First-principles data

HSE06-D3(BJ)//r2SCAN+rVV10 gives the reaction Ge (second layer) + Si (top layer) → Ge (top layer) + Si (second layer) (direct exchange between the top two layers; the two bonded atoms swap places directly, with no adatom or vacancy to help) on clean Si(001)-(2×1) under +1.5% biaxial strain (2.44 nm² simulation cell) (remark: not checked against measurements; a bare dimer is flat rather than buckled in some state; a higher saddle may lie on the way; on this stretched face a flat dimer may be lower) an activation barrier of 1.91 eV and a reverse barrier of 2.20 eV.

RPBE//r2SCAN+rVV10 predicts that the reaction H* + H* → H2(g) (recombinative desorption) at two neighbouring top atoms (C-H and C-H) on H-covered (000-1) face of 4H-SiC (0.98 nm² simulation cell) (remark: r2SCAN+rVV10 missed its lab check on barriers; a spin crossing wasn't calculated) has an activation barrier of 4.35 eV.

optB88-vdW//r2SCAN+rVV10 predicts that the reaction HBpin → B(pin)* + H* (HBpin = pinacolborane) on bare W(110) (1.13 nm² cell) (remark: r2SCAN+rVV10 missed its lab check on barriers) has an activation barrier (from the adsorbed state) of 0.10 eV and a transition-state energy (relative to the separated reactants) of -1.71 eV.

r2SCAN+rVV10 gives the ligand transfer Cl* + Hhfac → hfac* + HCl, which hands hfac to a top Mg atom (originally bonded to 5 Cl) on MgCl2(10-14) (in-plane supercell area: 1.56 nm2) (remark: this method missed its lab check on barriers; a higher saddle may lie on the way; a lower path may exist; the barrier may be largely the molecule's release from another site; the saddle may be that of another motion) an activation barrier (from the adsorbed state) of 0.79 eV, a transition-state energy (relative to the separated reactants) of -0.09 eV, a reverse barrier (from the adsorbed products) of 0.14 eV and an overall barrier (largest rise from any state to a later one, desorption included) of 0.89 eV.

rev-vdW-DF2//r2SCAN+rVV10 predicts that the reaction O-H* + butanal → O-(butanal·H)* on amorphous SiO2 with 4.1 OH per nm² (1.45 nm² cell) (remark: r2SCAN+rVV10 missed its lab check on barriers; one patch of a glass that a learned potential made; the slab has a lower form) has an activation barrier (from the adsorbed state) of 1.15 eV and a transition-state energy (relative to the separated reactants) of 0.01 eV.

rev-vdW-DF2//r2SCAN+rVV10 predicts that the reaction Bi (adatom) + As (top layer) → Bi (top layer) + As (adatom) (an adatom's exchange into the top layer) on clean Si(001)-(2×1) with a top layer of As (2.36 nm² simulation cell) (remark: not checked against measurements) has an activation barrier of 1.45 eV and a reverse barrier of 0.74 eV.

HSE06-D3(BJ)//r2SCAN+rVV10 gives the reaction C5H13O2Si* + H2 → C5H14O2Si + H* at a full inhibitor layer of trimethoxy(propyl)silane (bound by Si(nPr)(OMe)3 + H* → SiC5H13O2* + CH4O; 2.5 per nm²) on amorphous HfO2 with 6.7×10¹⁴ OH/cm² (1.19 nm² periodic slab model) (remark: r2SCAN+rVV10 missed its lab check on layers' densities and losses; a higher saddle may lie on the way; one patch of a glass that a learned potential made; the reference surface relaxed to a lower form) an activation barrier (from the adsorbed state) of 1.97 eV and a transition-state energy (relative to the separated reactants) of 1.91 eV.

RPBE//r2SCAN+rVV10 gives the ligand transfer F* + Si(CH3)4 → CH3* + SiF(CH3)3, which hands CH3 to a top Sr atom (originally bonded to 7 F) on SrF2(111) (1.29 nm² cell) (remark: r2SCAN+rVV10 missed its lab check on barriers) an activation barrier (from the adsorbed state) of 2.96 eV, a transition-state energy (relative to the separated reactants) of 3.14 eV, a reverse barrier (from the adsorbed products) of 1.44 eV and an overall barrier (largest rise from any state to a later one, desorption included) of 3.14 eV.